Calculated properties

RhZn₄Zr₅ (P4/mmm), (110) slab, t_film = 9.4 Å
functional: r2SCAN+SOC
computed band gap: 0.00 eV

Au₂SbSn₂ (Cmc2₁), (010) slab, t_film = 12.6 Å
functional: HSE12s
density of states within about 0.2 eV of the Fermi level: 0.383 states/eV per atom

chalcopyrite-type zinc silicon diphosphide
functional: TPSSh
computed widest gap near the Fermi level: 1.883 eV
computed gap between filled and empty levels: 1.883 eV
experiment: band gap = 2.07 eV (chalcopyrite, 298 K, pseudodirect, possibly indirect)

ScZr2Zn6, (10-10) film, about 13 Å thick ({11-20} on the underlying hexagonal axes)
functional: HISS
density of states within about 0.2 eV of the Fermi level: 0.673 states/eV per atom

As₂BCs₃ (C2/c), (110) slab, t_film = 20.2 Å
functional: PET-MAD-S 1.6 (machine-learned potential)
surface energy: 0.20 J/m2

Cd₅S₃Te₂ (R3m), (11-20) slab, t_film = 8.6 Å
functional: r2SCAN+SOC
remark: doubtful: it includes the strain energy of another functional's geometry
surface energy: 0.28 J/m2

Cl₆K₂MnNa (I4/m), neutral Cl vacancy (V_{Cl}) (2-fold site), 30-atom supercell
functional: r2SCAN
mean outward shift of the defect site's first shell of neighbours: 0.270 Å
largest shift of a host atom: 0.279 Å

Al₃RuSc₃Sn₂ (P-62m)
functional: PBEsol+DMFT
largest lasting moment of a d shell in the paramagnet: 0.032 μB
largest instantaneous moment of a d shell: 1.420 μB
mass enhancement of the quasiparticles: 1.013

NbTeI3 (P2/c), sheet, 2 layers
functional: r2SCAN+D3(BJ)
electron effective mass: 0.87 m_e

chromium monogermanide (CrGe) (P6/mmm), (10-10) slab, t_film = 14.3 Å
functional: r2SCAN
mean distance to the nearest neighbour: 2.424 Å
distance between the film's outermost nuclei: 13.02 Å
shortest distance between two atoms: 2.295 Å

LiMg₂ScTe₄ (Fmm2)
functional: PBEsol
lattice constant c: 12.80 Å
density: 3.840 g/cm³
mean distance to the nearest neighbour: 2.767 Å
mean distance from Mg to its 4 nearest neighbours: 2.794 Å

B₂Ca₃Pt₆Si (C2/m), neutral interstitial B (Bᵢ), 36-atom supercell
functional: HSE06
density of states within about 0.4 eV of the Fermi level: 0.263 states/eV per atom